First-principles data

| compound | symmetry | system | method | remark | total magnetisation (charge state 0) [μ_B] |
|---|---|---|---|---|---|
| monoclinic HfO2 | P21/c | Ba on Hf's site next to Sn on Hf's site | HSE06 hybrid DFT | the host may rearrange around Ba_Hf–Sn_Hf(0) | 0 |